Simulation summary

crystal  space group  functional  result
scandium selenite  P6₃/m, no. 176  GW (G0W0@r²SCAN)  calculated E_g^dir 7.17 eV; quasiparticle renormalization factor Z at the VBM 0.78; CBM quasiparticle weight Z 0.79; calculated E_gap with SO coupling 7.06 eV; calculated lowest direct energy gap with spin–orbit effects 7.16 eV
MgAgP  F-43m  hybrid DFT (HSE06)  calculated E_g^dir 0.74 eV; calculated E_gap with SO coupling 0.70 eV
CaPd₃F₉  Cc, no. 9  hybrid DFT (HSE06)  calculated E_g^dir 2.22 eV
Ba2LaTaO6  Fm-3m  hybrid DFT (HSE06)  calculated E_g^dir 4.97 eV; calculated E_gap with SO coupling 4.91 eV; calculated lowest direct energy gap with spin–orbit effects 4.91 eV